Simulation summary

Within binary-encounter-Bethe (BEB) theory on G0W0 levels//ωB97X-D3(BJ), gaseous VH3 (name: vanadium trihydride) (remark: not checked against measurements) is found to have a σ_ion (total, electron impact, 70 eV) of 5.75 Å², a σ_ion (total, electron impact, 100 eV) of 5.55 Å², a σ_ion (total, electron impact, 200 eV) of 4.45 Å², a σ_ion (total, electron impact, 500 eV) of 2.67 Å² and a σ_ion (total, electron impact, 1000 eV) of 1.64 Å².
Within binary-encounter-Bethe (BEB) theory on G0W0 levels//ωB97X-D3(BJ), gaseous SiF2(NMe2) (name: (dimethylamido)difluorosilicon) (remark: not checked against measurements) is found to have a σ_ion (total, electron impact, 70 eV) of 12.7 Å², a σ_ion (total, electron impact, 100 eV) of 12.8 Å², a σ_ion (total, electron impact, 200 eV) of 10.6 Å², a σ_ion (total, electron impact, 500 eV) of 6.50 Å² and a σ_ion (total, electron impact, 1000 eV) of 4.01 Å².
gaseous MoO2(NH2) (name: amidodioxomolybdenum) was studied in binary-encounter-Bethe (BEB) theory on G0W0 levels//ωB97X-D3(BJ) (remark: not checked against measurements), where its σ_ion (total, electron impact, 70 eV) equals 10.5 Å², its σ_ion (total, electron impact, 100 eV) equals 10.6 Å², its σ_ion (total, electron impact, 200 eV) equals 8.86 Å², its σ_ion (total, electron impact, 500 eV) equals 5.44 Å² and its σ_ion (total, electron impact, 1000 eV) equals 3.36 Å².
gaseous GeH3(SMe) (name: (methanethiolato)germane) was studied in binary-encounter-Bethe (BEB) theory on G0W0 levels//ωB97X-D3(BJ) (remark: not checked against measurements), where its σ_ion (total, electron impact, 70 eV) equals 12.0 Å², its σ_ion (total, electron impact, 100 eV) equals 11.2 Å², its σ_ion (total, electron impact, 200 eV) equals 8.37 Å², its σ_ion (total, electron impact, 500 eV) equals 4.67 Å² and its σ_ion (total, electron impact, 1000 eV) equals 2.77 Å².